Simulation summary

Crystal & Space group & Theory & Remark & Polycrystalline shear wave velocity [km s⁻¹] & θD^el [K] \\
\hline
ordered Mg₀.₇₅Cd₀.₂₅Te & Pm-3m & PET-OMat-S (machine-learned potential) & - & 2.317 & 253.8 \\
ordered CuInTe₀.₇₅Se₀.₂₅S & P1 & r2SCAN & - & 2.061 & 235.8 \\
Ag₁₂Au₄FeMn & P-1 & MACE-MPA-0 (machine-learned potential) & - & 1.513 & 195.2 \\
InAl₂PdRh₂Zr₃ & Amm2 & SevenNet-l3i5 (machine-learned potential) & doubtful: it relaxed to a cell whose proportions differ from the given one's by over 8% & 1.573 & 200.4 \\
Cu₂CeLa₃O₈ & Amm2 & MACE-MPA-0 (machine-learned potential) & - & 2.838 & 391.0 \\
Pb2SiGeO6 & Fm-3m & vdW-DF3-opt2 & - & 3.545 & 527.6 \\
Fe₅Mn₃ & Pmm2 & PBEsol & doubtful & 4.494 & 687.8 \\
ordered HfCuSn₀.₅Si₀.₅As₀.₇₅P₀.₂₅ & Fmm2 & SevenNet-0 (machine-learned potential) & - & 1.901 & 248.5 \\
ordered Sr₂Sn₀.₅Si₀.₅O₄ & F222 & MACE-MPA-0 (machine-learned potential) & - & 2.637 & 342.3 \\
Ti2V4Co5Ir & Imm2 & PET-OMat-S (machine-learned potential) & - & 2.192 & 314.9 \\
Ni₃Pd₄TiGe₄ & P-42m & PBEsol & - & 1.203 & 169.6 \\
Au₂AgPd₄ & C2/c & EAM (force field) & - & 1.664 & 224.2 \\